Calculated properties

| Crystal | Space group | System | Method | Remark | Result | measured |
|---|---|---|---|---|---|---|
| BiFeS3 | R3m | external pressure of 8 GPa | revPBE | - | average DOS within approximately ±0.2 eV of the Fermi level 0.628 states/eV per atom; spin polarisation in the vicinity of the Fermi level -26.73 %; maximum atom-resolved spin moment 1.401 μ_B | - |
| NaLiAl2O4 | Pc | +2% biaxial strain in the (100) plane, other dimensions held | PBE | - | calculated bandgap 3.84 eV | - |
| Ta5NbV2C8 | P2/m | +1.5% axial strain in the [100] direction | LDA | - | average DOS within approximately ±0.4 eV of the Fermi level 0.395 states/eV per atom | - |
| AgAlO2 | P4/mmm | in the AgGaO2 lattice | PBE+D3(BJ) | - | calculated bandgap 0.00 eV | unstrained AgAlO2 (β, cristobalite type): band gap = 2.95 eV |
| Sn5C4Ge | R3m | - | PET-OMAD-S (machine-learned potential) | doubtful: it relaxed to a cell whose proportions differ from the given one's by over 8% | lowest zone-centre optic mode frequency (negative when imaginary) 39.96 cm⁻¹ | - |
| WMoN2 | P-3m1 | applied [1-100]–[0001] shear of +0.75% | PBEsol | - | average nearest-neighbor distance 2.161 Å; shortest center-to-vertex distance in the N coordination polyhedron 2.160 Å; maximum first-shell N–neighbour separation r_max 2.176 Å | - |
| L12 Pt3Fe | Pm-3m | - | r²SCAN | not the ground state | stiffness matrix element C12 207.8 GPa; stiffness matrix element C44 116.7 GPa; maximum atom-resolved spin moment 3.522 μ_B; polycrystalline Poisson's ratio ν (Hill average) 0.340; polycrystalline longitudinal elastic wave velocity v_l 4.498 km s⁻¹; transverse elastic wave velocity in the polycrystal 2.216 km s⁻¹ | ordered moment = 3.3 μB (Cu3Au type, for Fe, atomically ordered, neutron diffraction) |
| Ga2AlAs3 | P3m1 | in the Ga2AlP3 lattice | PBEsol | - | lowest zone-centre optic mode frequency (negative when imaginary) 41.69 cm⁻¹ | - |
| TlGaSeTe | R3m | applied [1-100]–[0001] shear of +1.2% | PBE+D3(BJ) | doubtful: the gap is so narrow that the bands may be crossed or inverted | calculated min. direct gap 0.026 eV | - |
| CdZnSn2O6 | R3 | - | PBE | - | electron band mass 0.18 m0 | - |
| MnZn3 | P63/mmc | -1% axial strain in the [1-100] direction | PBEsol | - | net magnetization 0.72 μB/atom | - |
| diamond-cubic Ge | - | - | HSEsol | - | calculated min. direct gap 0.292 eV | - |
| Hf2GeSiO8 | Cmm2 | - | PBE | - | calculated bandgap 2.66 eV | - |
| KLiTaNbSe6 | R3 | - | PBE0@PBE | - | calculated bandgap 1.76 eV | - |
| BaAg2TiSe4 | I222 | (001) biaxial strain, ε = -2% | PET-MAD-S 1.6 (machine-learned potential) | - | E_strain 4.249 meV/atom; direction-averaged in-plane stress σ_ip (positive for tension) -1.291 GPa | - |
| WS2 | - | ultrathin sheet, strained -0.5% along both in-plane axes | PBE | - | direction-averaged hole mass m_h (harmonic mean) 0.416 m0; E_strain 0.852 meV/atom; average in-plane stress σ_2D (+ tensile, − compressive) -0.922 N/m | - |
| GeSi3 | Pm | (001) biaxial strain, ε = -4.5% | GFN1-xTB (tight binding) | - | E_strain 53.27 meV/atom; direction-averaged in-plane stress σ_ip (positive for tension) -8.786 GPa | - |
| CdI2-type SnSe2 | - | +1.5% axial strain in the [11-20] direction | GW (G₀W₀@PBE) | - | calculated bandgap 0.57 eV | unstrained SnSe2 (P-3m1): band gap = 1.0 eV |
| In2Ga4ScAlSe12 | P1 | (010) biaxial strain, ε = -0.75% | PBEsol | - | maximum first-shell Ga–neighbour separation r_max 2.880 Å; out-of-plane strain ε_⊥ for the (010) orientation 1.158 % | - |
| Mn2TiSnO6 | R3 | in the Mn2ZrSnO6 lattice | r²SCAN | - | calculated min. direct gap 1.429 eV | - |
| CdMnO2 | R-3m | (0001) biaxial strain, ε = -1.2% | r²SCAN | doubtful | average DOS within approximately ±0.2 eV of the Fermi level 0.079 states/eV per atom; spin polarisation in the vicinity of the Fermi level 87.16 % | - |
| Ta2CN | P3m1 | - | r2SCAN+D3(BJ)-ATM | - | average DOS within approximately ±0.2 eV of the Fermi level 0.522 states/eV per atom; ⟨v_F⟩ 3.671 10⁵ m/s | - |
| HfSiC2 | P3m1 | - | PET-OMAD-S (machine-learned potential) | - | cell volume per atom 13.0 Å^3/atom | - |
| AuTe2I | Pmma | (001) biaxial strain, ε = -2.4% | r²SCAN | doubtful | average DOS within approximately ±0.2 eV of the Fermi level 0.079 states/eV per atom | - |